{"formula": "La3BiO4Se3", "sg": "Amm2, no. 38", "xc": "r²SCAN with spin–orbit coupling", "valence spin splitting [meV]": 11, "valence spin splitting coefficient α [eV Å]": 0.26, "conduction spin splitting [meV]": 160, "conduction spin splitting coefficient α [eV Å]": 1.0}
{"formula": "silver hexafluorotantalate", "sg": "P-31c, no. 163", "xc": "r²SCAN with spin–orbit coupling", "valence spin splitting [meV]": 0.00, "valence spin splitting coefficient α [eV Å]": 0.00, "conduction spin splitting [meV]": 0.00, "conduction spin splitting coefficient α [eV Å]": 0.00}
{"formula": "calcium tellurate", "sg": "Pbcn, no. 60", "xc": "r²SCAN with spin–orbit coupling", "valence spin splitting [meV]": 0.00, "valence spin splitting coefficient α [eV Å]": 0.00, "conduction spin splitting [meV]": 0.00, "conduction spin splitting coefficient α [eV Å]": 0.00}
{"formula": "Rb3Y2(BO3)3", "sg": "Pna21", "xc": "r²SCAN with spin–orbit coupling", "valence spin splitting [meV]": 0.00, "conduction spin splitting [meV]": 0.00}
{"formula": "sodium bifluoride", "sg": "R-3m, no. 166", "xc": "r²SCAN with spin–orbit coupling", "valence spin splitting [meV]": 0.00, "valence spin splitting coefficient α [eV Å]": 0.00, "conduction spin splitting [meV]": 0.00, "conduction spin splitting coefficient α [eV Å]": 0.00}
{"formula": "BaAl2Se2S2", "sg": "Cccm, no. 66", "xc": "r²SCAN with spin–orbit coupling", "valence spin splitting [meV]": 0.00, "valence spin splitting coefficient α [eV Å]": 0.00, "conduction spin splitting [meV]": 0.00, "conduction spin splitting coefficient α [eV Å]": 0.00}
{"formula": "LaBiSe3", "sg": "Cmcm, no. 63", "xc": "r²SCAN with spin–orbit coupling", "valence spin splitting [meV]": 0.00, "valence spin splitting coefficient α [eV Å]": 0.00, "conduction spin splitting [meV]": 0.00, "conduction spin splitting coefficient α [eV Å]": 0.00}
{"formula": "CsAgB2Cl8", "sg": "P-3", "xc": "r²SCAN with spin–orbit coupling", "valence spin splitting [meV]": 0.00, "valence spin splitting coefficient α [eV Å]": 0.00, "conduction spin splitting [meV]": 0.00, "conduction spin splitting coefficient α [eV Å]": 0.00}
{"formula": "Rb2Ac2ZrS6", "sg": "C2/m, no. 12", "xc": "r²SCAN with spin–orbit coupling", "valence spin splitting [meV]": 0.00, "valence spin splitting coefficient α [eV Å]": 0.00, "conduction spin splitting [meV]": 0.00, "conduction spin splitting coefficient α [eV Å]": 0.00}
{"formula": "chloroaniline", "sg": "Pnma, no. 62", "xc": "r²SCAN with spin–orbit coupling", "valence spin splitting [meV]": 0.00, "valence spin splitting coefficient α [eV Å]": 0.00, "conduction spin splitting [meV]": 0.00, "conduction spin splitting coefficient α [eV Å]": 0.00}
{"formula": "KFeInH6", "sg": "P312, no. 149", "xc": "r²SCAN with spin–orbit coupling", "valence spin splitting [meV]": 82, "conduction spin splitting [meV]": 11}
{"formula": "C12H10Cl2N4Zn", "sg": "C2/c", "xc": "r²SCAN with spin–orbit coupling", "valence spin splitting [meV]": 0.00, "valence spin splitting coefficient α [eV Å]": 0.00, "conduction spin splitting [meV]": 0.00, "conduction spin splitting coefficient α [eV Å]": 0.00}
{"formula": "Li2GaH5", "sg": "I41/amd, no. 141", "xc": "r²SCAN with spin–orbit coupling", "valence spin splitting [meV]": 0.00, "valence spin splitting coefficient α [eV Å]": 0.00, "conduction spin splitting [meV]": 0.00, "conduction spin splitting coefficient α [eV Å]": 0.00}
{"formula": "RbAuSe2", "sg": "P4/mbm, no. 127", "xc": "r²SCAN with spin–orbit coupling", "valence spin splitting [meV]": 0.00, "valence spin splitting coefficient α [eV Å]": 0.00, "conduction spin splitting [meV]": 0.00, "conduction spin splitting coefficient α [eV Å]": 0.00}
{"formula": "Mg2AsI", "sg": "R-3m, no. 166", "xc": "r²SCAN with spin–orbit coupling", "valence spin splitting [meV]": 0.00, "valence spin splitting coefficient α [eV Å]": 0.00, "conduction spin splitting [meV]": 0.00, "conduction spin splitting coefficient α [eV Å]": 0.00}
{"formula": "CsAgBeF4", "sg": "P21/m, no. 11", "xc": "r²SCAN with spin–orbit coupling", "valence spin splitting [meV]": 0.00, "valence spin splitting coefficient α [eV Å]": 0.00, "conduction spin splitting [meV]": 0.00, "conduction spin splitting coefficient α [eV Å]": 0.00}